With DFT-r2SCAN, we obtain for the (001) surface of Al4GeO8 (C2/m) (7.6 Å film) an electron affinity of 4.68 eV.

Calculations on HfZrTiSiO8 (I-4m2) with DFT-PBE yield a hole mass (harmonic mean over directions) of 4.553 m_e, a shear modulus (Hill average) of 73.67 GPa, a Young's modulus (Hill average) of 196.8 GPa, an elastic constant C11 of 347.0 GPa, an elastic constant C12 of 84.76 GPa and an elastic constant C13 of 136.4 GPa.

Calculations on B3 magnesium telluride with DFT-PBEsol yield a mean electronic relative permittivity of 5.637, a long-wavelength refractive index (mean over directions) of 2.374 and a birefringence (extraordinary less ordinary index) of 0.000.

With MACE-MPA-0 (machine-learned potential), we obtain for the (001) surface of Ni3Ga2Sb2 (C2/m) (slab thickness = 5.1 Å) a surface energy of 0.35 J/m².

Calculations on the (11-20) surface of ordered Cd0.5Zn0.5Te (P3m1) (slab thickness = 4.5 Å) with HSEsol yield a calculated smallest direct gap of 3.170 eV.

Calculations on the Pt_Co defect in CoNiSi4 (R-3m) (sublattice concentration 1/4) with DFT-PBEsol yield a density of states within about 0.4 eV of the Fermi level of 0.199 states/eV per atom.

With DFT-r2SCAN, we obtain for a 2D sheet of MoTe4Br (P-1) (2-layer slab) an electron affinity of 3.97 eV.

With DFT-PBEsol, we obtain for Zr2SnPbH6 (Amm2) a density of states within about 0.4 eV of the Fermi level of 0.207 states/eV per atom.

With PBEsol+D3(BJ), we obtain for the neutral Vac_Ge defect in ordered Mg2Si0.5Ge0.5 (P4/mmm) (24-atom simulation cell, with respect to the elemental phases) (remark: doubtful: it includes the strain energy of another functional's geometry) a formation energy of 2.61 eV.

Calculations on the (100) surface of ordered Sc0.8Al0.2N (C2/m) (slab thickness = 13.5 Å) with DFT-r2SCAN (remark: doubtful: it includes the strain energy of another functional's geometry) yield a surface energy of 3.80 J/m².

With DFT-PBEsol, we obtain for the Cu_Be defect in Be3P2 (triberyllium diphosphide) (Ia-3) (sublattice concentration 1/24) (remark: doubtful) a substitution energy of 0.42 eV.

With PBE+D4, we obtain for the (11-20) surface of wurtzite ZnS (P63mc) (3.8 Å film) (remark: doubtful: it includes the strain energy of another functional's geometry) a surface energy of 0.53 J/m².

With PET-MAD-S 1.6 (machine-learned potential), we obtain for LaYGeI2 (R3m) (remark: doubtful: it includes the strain energy of another functional's geometry) a formation energy of -1.56 eV per atom.

With rev-vdW-DF2, we obtain for the Zr_Sc defect in Sc2Ge2S5 (P-3m1) (sublattice concentration 1/8) (remark: doubtful: the moment doesn't fit the electron count, so bands are partly filled on this k-mesh) a net spin moment of the cell of 0.781 μB and a largest spin moment on one atom of 0.204 μB.

Calculations on V2CN (P4/mmm) with MACE-MPA-0 (machine-learned potential) yield a volume of 8.8 Å³ per atom.

Calculations on the Sb_Se defect (site 2 of 2) in Se (elemental selenium) (C2) (+2% (11-20) epitaxial strain, dopant fraction 1/24) with DFT-PBEsol yield a lattice constant a of 7.172 Å, a lattice constant b of 3.995 Å, a lattice constant c of 5.238 Å, a mean distance from the doped site to its 2 nearest neighbours of 2.690 Å and a change in volume per atom of 1.328 %.